compound  symmetry  system  method  remark  Seebeck coefficient (1e+18 cm⁻³ doping, 900 K) [μV K⁻¹]  Seebeck coefficient (1e+19 cm⁻³ doping, 900 K) [μV K⁻¹]  Seebeck coefficient (1e+20 cm⁻³ doping, 900 K) [μV K⁻¹]  Seebeck coefficient (1e+21 cm⁻³ doping, 900 K) [μV K⁻¹]
Ge₃F₈  P2₁/c  free carriers (electrons)  r²SCAN + spin-orbit coupling  -  -733  -535  -337  -140
Al₃Mo  C2/m  hole-type charge carriers  HSE06 + spin-orbit coupling  -  -107  -96  31  102
ZnCd₇Te₈  F-43m  hole-type charge carriers  HSE06 + spin-orbit coupling  -  618  420  229  80
AlBa₂H₇  C2/c  hole-type charge carriers  r²SCAN + spin-orbit coupling  -  764  566  367  168
Sr₃TeSe₂  P-3m1  free carriers (electrons)  HSE06 + spin-orbit coupling  -  -627  -429  -237  -81
HfZrO4  P21/c  holes  HSE06 + spin-orbit coupling  -  719  521  324  147
Sr2ZnWO6  P21/c  electrons  r²SCAN + spin-orbit coupling  -  -837  -638  -440  -243
RhAlF₆  R-3  hole-type charge carriers  r²SCAN + spin-orbit coupling  The holes are so heavy that they may hop rather than move in bands, which the calculation assumes  894  696  497  298
NiDySb  F-43m  free carriers (electrons)  HSE06  -  34  -136  -296  -125
ZnCd₄O₅  I4  hole-type charge carriers  r²SCAN + spin-orbit coupling  The undoped crystal's own electrons and holes change the coefficient by 10 μV/K or more up to 10¹⁹ per cm³ at 300 K, up to 10²⁰ at 600 K and up to 10²⁰ at 900 K, and the second set's often at heavier doping and lower temperature too. Those values, of which some even have their sign reversed, hang on the gap, and on giving electrons and holes the same relaxation time. r2SCAN usually makes a gap too narrow. HSE06 gives these bands a gap of 1.05 eV  -63  -42  200  266
AlInCu₂S₄  I-42m  hole-type charge carriers  HSE06 + spin-orbit coupling  -  765  566  371  191
4H-SnS2  P63mc  electrons  HSE06 + spin-orbit coupling  -  -641  -443  -252  -104